Computed values

monoclinic AlTeS (P21/c, monoclinic), strained +3% in shear between [010] and [001]
functional: DFT-PBEsol
elastic strain energy: 5.916 meV/atom
tangential stress: 2.555 GPa

rhombohedral CaReF6 (calcium rhenium fluoride) (R-3, rhombohedral), -0.8% uniaxial strain parallel to [0001]
functional: SevenNet-0 (machine-learned potential)
remark: doubtful
elastic strain energy: 0.073 meV/atom
uniaxial tensile stress (negative in compression): -0.145 GPa

trigonal TlGaSSe (P3m1, trigonal), +2.25% uniaxial strain parallel to [1-100]
functional: r2SCAN+D3(BJ)
elastic strain energy: 2.457 meV/atom
uniaxial tensile stress (negative in compression): 1.387 GPa

In2Ge2O7 (Fd-3m), +0.75% biaxial strain in the (111) plane
functional: DFT-r2SCAN
elastic strain energy: 0.954 meV/atom
average in-plane normal stress (+ tensile, − compressive): 2.242 GPa

hexagonal NaLiB2C2 (P-6m2, hexagonal), +1% uniaxial strain parallel to [0001]
functional: DFT-r2SCAN
elastic strain energy: 0.496 meV/atom
uniaxial tensile stress (negative in compression): 2.041 GPa

cubic Si (Ia-3, cubic), -3% uniaxial strain parallel to [110]
functional: LC-ωPBE
elastic strain energy: 10.84 meV/atom
uniaxial tensile stress (negative in compression): -6.678 GPa

orthorhombic Bi2TeO6 (Cmce, orthorhombic), -3% (100) biaxial strain
functional: DFT-PBEsol
elastic strain energy: 18.47 meV/atom
average in-plane normal stress (+ tensile, − compressive): -7.218 GPa

trigonal In7GaSe4S4 (P3m1, trigonal), under biaxial strain of +3% in the (0001) plane, other dimensions fixed
functional: rev-vdW-DF2
elastic strain energy: 12.50 meV/atom
average in-plane normal stress (+ tensile, − compressive): 2.316 GPa